Bi2AsS2 [C2/m] | hybrid DFT (HSE06) | calculated least direct gap: 0.62 eV